Computed values

| formula | system | method | remark | result |
|---|---|---|---|---|
| surface-bound SiH₃I on (210)-oriented HfSi (silicon termination, axial lengths b < c < a) | - | rev-vdW-DF2 | some starts fell apart, so it may be short-lived | shortest Si-Hf distance (adsorbate Si, surface Hf) 2.67 Å; shortest Si_ads–Si_surf distance 2.68 Å; shortest H-Hf distance (adsorbate H, surface Hf) 1.97 Å; shortest I-Hf distance (adsorbate I, surface Hf) 3.01 Å; r_max(Si–H), adsorbate-internal bonds 1.64 Å; Si-I bond length of the adsorbed species 2.83 Å |
| SiH2 adsorbed on hydroxylated monoclinic HfO2(-111), with 2.3 terminal OH and 2.3 bridging OH per nm² | coverage 0.76 per nm², intact | r2SCAN+rVV10 | - | shortest adsorbate–surface Si–Hf distance 2.79 Å; shortest adsorbate–surface Si–O distance 1.81 Å; maximum adsorption-induced Si–H bond length change -0.024 Å |